Computed values

- breakdown of surface-bound CCCHCC to adsorbed CHCC and C2 fragments on (010)-oriented ScSi (Sc/Si surface termination, unit cell edges c < a < b): harmonic transition-state theory on r²SCAN+rVV10//rev-vdW-DF2 (remark: the same calculation in rev-vdW-DF2 missed its lab check on barriers) base-10 logarithm of the forward reaction rate constant in s⁻¹ at 200 °C 1.6, base-10 logarithm of the forward reaction rate constant in s⁻¹ at 300 °C 3.6, base-10 logarithm of the forward reaction rate constant in s⁻¹ at 400 °C 5.0
- an isolated pair of neutral Ga and W atoms, lowest electronic state found, classical scattering by the repulsive part of the potential, W striking Ga at rest, by laboratory energy: scalar-relativistic r²SCAN (remark: not checked against measurements) Sn(E = 364 eV) 651 eV Å², Sn(E = 1091 eV) 1250 eV Å², Sn(E = 3637 eV) 2370 eV Å², Sn(E = 10910 eV) 4020 eV Å²
- diamond cubic Si, interstitial H paired with interstitial C, charge +1, Cs symmetry, local vibrational mode: the 4th highest of 7: r²SCAN wave number within the harmonic approximation 825 1/cm, ω_harm (¹²C → ¹³C at the defect's C) 804 1/cm, wavenumber ν̃ in the harmonic approximation (Si-30 replacing one Si-28 atom 1.80 Å away from the defect's C) 817 1/cm
- wz-AlN:Ga,Y with 16.7% Ga and 16.7% Y as percentages of all cation sites, stress-free, one quasi-random Al32Ga8Y8N48 cell: HSE basal-plane static dielectric constant at fixed strain 9.32, static k value along c at fixed strain 11.38
- magnesium and tantalum co-doped tetragonal-phase HfO2 (P42/nmc), at 6.25% and 12.5% of cation sites, respectively, stress-free, one quasi-random Hf26Ta4Mg2O64 cell: r²SCAN+rVV10 (remark: the tetragonal cell is distorted, and is tetragonal only on average) mean atomic charge of Ta from Bader analysis 3.04 e, mean atomic charge of Hf from Bader analysis 2.73 e, mean atomic charge of Mg from Bader analysis 1.77 e, mean atomic charge of O from Bader analysis -1.36 e
- (101)-oriented α-cristobalite SiO2 with a single-silanol surface concentration of 4.9 × 10¹⁴ cm⁻², C atom (in C2H8NOSi; bonded to 3 H and N; one of 2 alike) of the adsorbed product of the step O-SiH(NMe2)2* + H2O → O-SiH(NMe2)(OH)* + HNMe2 (earlier: SiH(NMe2)3 binds at O-H and loses NMe2 as HNMe2), coverage 0.61 per nm²: r²SCAN on r²SCAN+rVV10 geometries (remark: the product may have lower forms) Bader atomic charge q(C) in the electronic ground state 0.41 e, Bader charge on C in the core-hole state, including the charge of the hole -0.73 e, Bader electrons gained by the adsorbate upon core-hole creation (overestimates the charge transfer) 0.06
- amorphous multicomponent oxide with In, Ga and Zn cations in a mole ratio of 2:2:1, O atom (bonded to 2 In and 1 Zn at 1.88 to 2.15 Å), defect-free, quenched sample 7: LAK on r²SCAN geometries (remark: such values missed their lab check; a learned potential made the glass) C_Q (e²qQ/h) of ¹⁷O 3.44 MHz
- a-InGaO (In:Ga = 1:2), Ga atom (neighbours O at 1.83, 1.85, 1.94 and 2.15 Å; H at 1.67 Å; nearest metal Ga at 2.90 Å; 1.64 Å from the defect) at an O vacancy holding two H (charge 0; as two H on metals; the missing O was bonded to 4 Ga; nearest metals Ga at 1.6 Å, Ga at 2.1 Å, Ga at 2.3 Å, Ga at 2.3 Å and Ga at 3.2 Å): r²SCAN ΔSCF (remark: not checked against measurements; a learned potential made the glass) Ga 2p binding energy relative to the average for gallium in the defect-free film -0.16 eV
- Cl⁻ production by DEA to gas-phase AsOCl with AsO as the neutral fragment: ωB97M-V//ωB97X-D3(BJ) (remark: not checked against measurements) 0 K thermochemical limit for the reaction -0.15 eV
- Cl-adsorbed Cu(100) (θ = 15.8 Cl/nm², initially adsorbate-free surface), 1.01 nm² cell: r²SCAN+rVV10 (remark: a rebuilt layer, which a real surface needn't reach) Bader charge state (average net charge) of newly added Cl attached to 3 Cu -0.55 e, average Cl-Cu distance for added Cl with 3 bonded Cu neighbors 2.331 Å
- rutile SnO2, Si dopant on a Sn site, charge +1, spin 1/2, about C2v symmetry, nucleus: Sn with 6 O at 2.03 to 2.24 Å, 2.24 Å from the atom with the most spin, mean of 2 alike: r²SCAN on HSE06 geometries (remark: the isotropic part lacks core polarization) ¹¹⁹Sn isotropic hyperfine parameter 111 MHz, A_dip(¹¹⁹Sn) (A∥ = A_iso + 2A_dip) 5.89 MHz
- amorphous In-Ga oxide (In:Ga = 3:1), In atom (bonded to 6 O; 3.06 Å from the defect) at interstitial H (charge -1; as H on metal; nearest metals In at 1.8 Å, In at 2.1 Å, In at 3.1 Å, In at 3.5 Å and In at 3.7 Å): HSE06 on r²SCAN geometries (remark: such values missed their lab check, which had only other elements; a learned potential made the glass; usually not the lowest form at this charge) ¹¹⁵In nuclear quadrupole coupling constant (C_Q) 167 MHz
- monoclinic Hf0.5Zr0.5O2, space group P21/c, doped with yttrium (6.25% of cation sites) and containing 1.56% compensating oxygen vacancies, clamped to the polar phase's (111) plane at +3% biaxial strain, in its own lowest orientation, one quasi-random Hf15Zr15Y2O63 cell: r²SCAN+rVV10 (remark: not checked against measurements) smallest pseudocubic lattice constant 5.009 Å, intermediate axis length of the pseudocubic unit cell 5.165 Å, longest pseudocubic axis 5.347 Å
- the aqueous cleavage of the Si-O bond of Si(OH)2-O in the ring Si(OH)2O(SiH2O)4 (a cluster model of SiO2) by HF with H3O⁺, 3 further explicit waters, etchant at 1 mol/L, its parts already together, associative path: ωB97M-V/SMD//B3LYP-D4 (remark: this method missed its lab check) electronic energy of INT3 (adduct) relative to the separated reactants -41.4 kJ/mol, electronic energy of TS4 (Si–O bond cleavage) relative to the separated reactants -32.8 kJ/mol, electronic energy ΔE of the product complex referenced to the free reactants -63.6 kJ/mol
- reaction HF + Si(OH)3(SiH2OH) → SiH2F(OH) + SiH(OH)3 in aqueous solution, undissociated molecules at 1 mol/L in pure water, no explicit solvent: ωB97M-V/SMD//B3LYP-D4 (remark: checked against only a few measurements; the continuum hydrates HF too weakly) free energy of reaction ΔGr (T = 25 °C) -168.5 kJ/mol, reaction electronic energy -161.8 kJ/mol
- CHNH(a) → CNH(a) + H(a) on CoAl(110)-Al/Co: harmonic transition-state theory on rev-vdW-DF2 (remark: this method missed its lab check on barriers) base-10 logarithm of the forward reaction rate constant in s⁻¹ at 200 °C 4.0, base-10 logarithm of the forward reaction rate constant in s⁻¹ at 300 °C 5.7, base-10 logarithm of the forward reaction rate constant in s⁻¹ at 400 °C 6.8, log10 of the reverse reaction rate per site in s⁻¹ at unit coverages and 300 °C 3.1
- Al(CH3CH(CH2)CH3)2(acac) adsorbed on Al-terminated RuAl(100), acac: acetylacetonate: r²SCAN+rVV10//rev-vdW-DF2 (remark: the same calculation in rev-vdW-DF2 missed its lab check) adsorption energy ΔE_ads (exothermic negative) -2.91 eV, ΔE_form (ref. Al(s), CH4(g), H2O(g), H2(g)) 6.85 eV
- (111) intrinsic stacking fault in a zinc-blende ZnSe0.75S0.25 random alloy, without segregation: HSE06 on r²SCAN geometries (remark: the same calculation in r2SCAN missed its lab check) areal fault energy 11.0 mJ/m²
- Si2N2O glass, reaction Si-N + HF → Si-F + H-N of one molecule with one Si-N bond, mean over 3 typical bonds: rev-vdW-DF2 on r²SCAN+rVV10 geometries (remark: barely checked against measurements; a learned potential made the glass; probably about 0.2 eV too low, to judge by coupled cluster on molecules; many such bonds gave no path; at some sites the attacked bond doesn't fully break) energy of the transition state with respect to the separated reactants (free molecule and glass) 1.46 eV, activation energy relative to the molecule's lowest-energy state next to the bond 1.83 eV
- hydroxyl-terminated α-Al2O3(0001) (bridging OH, 15.3 nm⁻²), ordered monolayer of the silanetriol C18H40O3Si (O-H* + R-Si(OH)3 → O-Si(OH)2R* + H2O, R = octadecyl), 5.11 molecules per nm², 1 per cell: rev-vdW-DF2 (remark: not checked against measurements; the silanes aren't cross-linked) grafting energy per molecule from the vapour onto the ungrafted surface (favourable when negative) -1.30 eV, ΔE_rxn per unit area (vs uncoated surface + gas, negative if exothermic) -6.6 eV/nm²
- gas-phase dissociation SiHMe2⁻ → SiHMe + CH3⁻: ωB97M-V//ωB97X-D3(BJ) (remark: not checked against measurements) dissociation energy D_0 3.58 eV
- Gd-doped wurtzite Ga0.75Sc0.25N with Gd on 16.7% of cation sites, stress-free, one quasi-random Ga28Sc12Gd8N48 cell: r²SCAN+rVV10 N effective coordination number 3.7, average bond length of N 2.019 Å
- gas-phase dissociative ionization e⁻ + MoMeCl5 → MoCl5⁺ + CH3 + 2 e⁻: PBE0-D3(BJ)//ωB97X-D3(BJ) (remark: not checked against measurements) 0 K thermochemical limit for the reaction 9.57 eV
- SrTiO3 in its perovskite form, (110) film at 0% biaxial strain, space group R3c, pseudocubic axes a ≤ b: GGA-PBEsol (remark: not checked against measurements; its symmetry isn't settled) unit cell parameter a 3.892 Å, unit cell parameter b 3.892 Å, cell parameter along the c axis 3.893 Å, Vf.u. 58.96 Å3, avg. ∠M–X–M (X = anion linking MX₆ octahedra) 170.4 deg, largest absolute difference between a cell angle and 90° 0.1 deg
- the gas-phase reaction Si(CH3)3(N(CH3)2) + Si(OH)(CH3)(OSiH3)2 → Si(CH3)(OSiH3)2(OSi(CH3)3) + HN(CH3)2, second reactant: a molecular model of a silanol beside a methyl; surface modeled: a low-k organosilicate: ωB97M-V//ωB97X-D3(BJ) (remark: not checked against measurements) enthalpy of reaction at 298 K -76.2 kJ/mol, reaction Gibbs energy ΔrG at 100 °C and 1 bar -64.9 kJ/mol, reaction Gibbs energy ΔrG at 200 °C and 1 bar -61.6 kJ/mol, reaction Gibbs energy ΔrG at 300 °C and 1 bar -58.2 kJ/mol, reaction Gibbs energy ΔrG at 400 °C and 1 bar -54.6 kJ/mol
- reaction cyclo[CCHCHCHCH]* → CHCHCHCHC* on Ni/Si-terminated NiSi(010) (axes b < a < c): RPBE//rev-vdW-DF2 (remark: not checked against measurements; the surface itself rearranges) energy change of the surface reaction, each species adsorbed on its own -0.17 eV
- free pair of neutral titanium and tin atoms, lowest electronic state found, head-on collision, by centre-of-mass energy: scalar-relativistic PBE0 (remark: not checked against measurements) minimum approach distance at an energy of 1000 eV 0.606 Å, minimum approach distance at an energy of 3000 eV 0.4202 Å
- a single Ru adatom on Co(0001) under 3% of biaxial compression: RPBE minimum adatom–Co distance in the ground-state adsorption geometry 2.36 Å, had at the global-minimum site (zero at the clean surface's outermost atom) 1.87 Å, net atomic charge from Bader analysis at the most stable site -0.06 e, adatom spin moment magnitude (Hirshfeld) at the preferred adsorption site 2.10 Bohr magnetons, hcp-site energy referenced to the fcc site -0.064 eV
- clean m-ZrO2(-111), surface Zr atom (bonded to 6 O and H, and to N of the adsorbate; 1.3 Å below the adsorbate-free surface's top heavy atom) beside the adsorbed product of the step SiMe3(NMe2) → SiMe3* + NMe2*, coverage 0.75 per nm²: HSE06 ΔSCF on r²SCAN+rVV10 geometries (remark: its lab check passed, but had no case like this; its calibration, in a metal, may not carry over; the product may have lower forms; less sure for a transition metal in a compound) Zr 3d5/2 core-level binding energy (CLBE, from the surface's pre-adsorption vacuum level, aligned to one measured peak) 186.59 eV
- SiIN(C(CH3)(NCH(CH3)2))(CH(CH3)2)(ads) on Si-term. NiSi2(111): rev-vdW-DF2 d_Si–I of the adsorbed species 2.52 Å
- AuAl2 (Fm-3m, no. 225), 0.2 at.% excess Au: PBEsol + transition-state theory with r²SCAN vibrations (remark: the same calculation in r2SCAN missed its lab check on diffusion in compounds; a lower path may exist) Arrhenius activation energy of the mass-transport diffusion coefficient of complete formula units (not a tracer coefficient) at 300 °C 2.13 eV, log10 D of whole formula units (D in cm²/s, net transport, not tracer) at 100 °C -30.1, log10 D of whole formula units (D in cm²/s, net transport, not tracer) at 300 °C -20.2, log10 D of whole formula units (D in cm²/s, net transport, not tracer) at 400 °C -17.4
- reaction AlH3(N(CH3)3)* → AlH3* + N(CH3)3* on Mo(110) precovered with 10.7 F per nm², 1.12 nm² cell: rev-vdW-DF2 (remark: this method missed its lab check on clean surfaces' barriers; the layer has a lower arrangement that the search missed; the barrier may be too high, as the path starts above the reactants' lowest state; the layer rearranges into a higher form than its reference, and a lower one may exist; only an estimate, as no saddle converged) transition-state energy relative to the gas-phase reactant -1.47 eV